First-principles data

* amorphous-phase InGaZnO4, Ga atom (neighbours O at 1.85, 1.87, 1.89 and 1.95 Å; nearest metal Zn at 3.12 Å; 3.78 Å from the defect) at an O vacancy (charge +2; the missing O was bonded to 3 In and 1 Ga; nearest metals In at 2.2 Å, Ga at 2.2 Å, In at 2.4 Å, In at 2.9 Å and Zn at 3.5 Å): LAK on r²SCAN geometries (remark: such values missed their lab check; a learned potential made the glass) ⁷¹Ga NMR quadrupolar coupling parameter C_Q 18.6 MHz, ηQ 0.49